Computed values

## vacant O site near the boundary between non-crystalline Al2O3 and non-crystalline In3GaZn2O8, site in the amorphous Al2O3 film, 5.2 Å off interface 2, CN = 3 (Al)
HSE06 hybrid DFT results
remark: one site in one model; shallow levels aren't counted; the defect moves or rebonds away from this site; a lower structure may be missing
charge state stable throughout the band gap of amorphous In3GaZn2O8: 2 e

## V_O with added H near the a-HfO2/a-In3GaZn2O8 interface, distance from interface 1 into the amorphous HfO2: 0.8 Å
r2SCAN meta-GGA results
remark: one site in one model; shallow levels aren't counted; the passivant doesn't stay bonded at the defect; the defect moves or rebonds away from this site
charge state stable throughout the band gap of amorphous In3GaZn2O8: 3 e